{"formula": "stannite Cu2CdSnSe4", "sg": "I-42m", "case": "Ni substituting for Sn, 1 in 4", "xc": "r2SCAN", "total spin moment ms of the cell [Bohr magnetons]": 2.002, "largest atomic spin magnetic moment [Bohr magnetons]": 1.218}
{"formula": "titanium chromium phosphide (TiCr6P4)", "sg": "P-6m2", "case": "neutral interstitial H atom (H_i), 33-atom cell", "xc": "MS0", "remark": "doubtful", "total spin moment ms of the cell [Bohr magnetons]": 17.12}
{"formula": "In4GaAl3P8", "sg": "Cm", "case": "neutral In vacancy (site 3 of 3), 32-atom cell", "xc": "LDA", "remark": "doubtful: the moment doesn't fit the electron count, so bands are partly filled on this k-mesh", "total spin moment ms of the cell [Bohr magnetons]": 0.551, "largest atomic spin magnetic moment [Bohr magnetons]": 0.120}
{"formula": "tetragonal SiS2", "sg": "I-42d", "case": "Bi substituting for Si, 1 in 16", "xc": "WC", "total spin moment ms of the cell [Bohr magnetons]": 1, "largest atomic spin magnetic moment [Bohr magnetons]": 0.109}
{"formula": "AgCu2BiF8", "sg": "I-4", "case": "neutral Ag-on-Cu antisite (site 2 of 2), 24-atom cell", "xc": "LDA", "total spin moment ms of the cell [Bohr magnetons]": 2.029, "largest atomic spin magnetic moment [Bohr magnetons]": 0.593}
{"formula": "Mg3ZnGe2O8", "sg": "R-3m", "case": "In substituting for Ge, 1 in 4", "xc": "LDA", "total spin moment ms of the cell [Bohr magnetons]": 1, "largest atomic spin magnetic moment [Bohr magnetons]": 0.185}
{"formula": "monoclinic gadolinium niobate", "case": "Te substitutional on Nb (Te_Nb), 1 in 4", "xc": "r2SCAN", "total spin moment ms of the cell [Bohr magnetons]": 29, "largest atomic spin magnetic moment [Bohr magnetons]": 6.940}
{"formula": "cesium scandium cadmium bromide (CsScCdBr6)", "sg": "P312", "case": "neutral Br vacancy (V_Br), 27-atom cell", "xc": "r2SCAN", "total spin moment ms of the cell [Bohr magnetons]": 1, "largest atomic spin magnetic moment [Bohr magnetons]": 0.308}
{"formula": "strontium orthogermanate", "sg": "P2_1/m", "case": "neutral interstitial F atom (F_i), 28-atom cell", "xc": "PBEsol", "total spin moment ms of the cell [Bohr magnetons]": 1, "largest atomic spin magnetic moment [Bohr magnetons]": 0.291}
{"formula": "magnesium indium vanadium oxide (MgInVO4)", "sg": "Imma", "case": "Pb substitutional on In (Pb_In), 1 in 4", "xc": "HSE06", "total spin moment ms of the cell [Bohr magnetons]": 7, "largest atomic spin magnetic moment [Bohr magnetons]": 1.679}
{"formula": "barium strontium thallium iodide (BaSrTl2I6)", "sg": "R3", "case": "Te substitutional on I (Te_I) (site 1 of 2), 8.33% Te", "xc": "PBEsol", "remark": "doubtful: the moment doesn't fit the electron count, so bands are partly filled on this k-mesh", "total spin moment ms of the cell [Bohr magnetons]": 0.778, "largest atomic spin magnetic moment [Bohr magnetons]": 0.253}
{"formula": "Ga5Al3As7Sb", "sg": "Pm", "case": "neutral As vacancy (V_As) (site 4 of 7), 32-atom cell", "xc": "Hartree-Fock", "remark": "doubtful: the run may have ended in a false, metastable or unconverged electronic or spin state", "total spin moment ms of the cell [Bohr magnetons]": 0.500, "largest atomic spin magnetic moment [Bohr magnetons]": 0.090}
{"formula": "beta-aluminium titanate", "sg": "Cmcm", "case": "Te substitutional on Al (Te_Al), 1 in 12", "xc": "r2SCAN", "remark": "doubtful: two programs disagree under PBEsol", "total spin moment ms of the cell [Bohr magnetons]": 1}
{"formula": "magnesium hexafluorotitanate", "sg": "R-3", "case": "Au substitutional on Mg (Au_Mg), 1 in 4", "xc": "MS1", "total spin moment ms of the cell [Bohr magnetons]": 1, "largest atomic spin magnetic moment [Bohr magnetons]": 0.684}
{"formula": "gallium(II) sulfide", "sg": "R-3m", "case": "Ti substitutional on Ga (Ti_Ga), 25% Ti", "xc": "PBEsol+SOC", "remark": "doubtful: the moment doesn't fit the electron count, so bands are partly filled on this k-mesh", "total spin moment ms of the cell [Bohr magnetons]": 0.535, "largest atomic spin magnetic moment [Bohr magnetons]": 0.312, "maximum absolute m_orb over all atomic sites [Bohr magnetons]": 0.002}
{"formula": "alpha-sodium trioxovanadate(V)", "case": "Cd substitutional on Na (Cd_Na) (site 2 of 2), 1 in 8", "xc": "PBEsol", "total spin moment ms of the cell [Bohr magnetons]": 1, "largest atomic spin magnetic moment [Bohr magnetons]": 0.198}
{"formula": "MgLa2GeO6", "sg": "R-3", "case": "Re substitutional on Ge (Re_Ge), 1 in 4", "xc": "TASK", "total spin moment ms of the cell [Bohr magnetons]": 3.003}
{"formula": "Ge2Bi2S2Te3", "sg": "R3m", "case": "P substitutional on S (P_S) (next to 3 Bi), 1 in 8", "xc": "LDA", "remark": "doubtful", "total spin moment ms of the cell [Bohr magnetons]": 0.105, "largest atomic spin magnetic moment [Bohr magnetons]": 0.020}
{"formula": "Cd4HgSe2Te3", "sg": "Cm", "case": "As substitutional on Te (As_Te) (site 2 of 3), 1 in 9", "xc": "PBEsol", "remark": "doubtful", "total spin moment ms of the cell [Bohr magnetons]": 0.283, "largest atomic spin magnetic moment [Bohr magnetons]": 0.037}
{"formula": "chalcopyrite CuGaTe2", "sg": "I-42d", "case": "V substituting for Ga, 1 in 10", "xc": "HSE06", "total spin moment ms of the cell [Bohr magnetons]": 2, "largest atomic spin magnetic moment [Bohr magnetons]": 2.216}
{"formula": "NbSeI3", "sg": "C2/c", "case": "P substitutional on Se (P_Se), 1 in 8", "xc": "rVV10", "remark": "doubtful: it relaxed to a cell whose proportions differ from the given one's by over 8%", "total spin moment ms of the cell [Bohr magnetons]": 1, "largest atomic spin magnetic moment [Bohr magnetons]": 0.299}
{"formula": "La6P3As2Bi", "sg": "P-1", "case": "neutral As vacancy (V_As), 36-atom cell", "xc": "PBEsol", "remark": "doubtful: the moment doesn't fit the electron count, so bands are partly filled on this k-mesh", "total spin moment ms of the cell [Bohr magnetons]": 1.222, "largest atomic spin magnetic moment [Bohr magnetons]": 0.041}
{"formula": "zinc tungstate", "sg": "P2/c", "case": "Sc substitutional on Zn (Sc_Zn), 1 in 4", "xc": "PBEsol", "remark": "doubtful: the moment doesn't fit the electron count, so bands are partly filled on this k-mesh", "total spin moment ms of the cell [Bohr magnetons]": 0.771, "largest atomic spin magnetic moment [Bohr magnetons]": 0.108}
{"formula": "strontium iridium oxide (Sr4IrO6)", "sg": "R-3c", "case": "Nb substitutional on Ir (Nb_Ir), 1 in 4", "xc": "r²SCAN+D3(BJ)-ATM", "total spin moment ms of the cell [Bohr magnetons]": 2, "largest atomic spin magnetic moment [Bohr magnetons]": 0.533}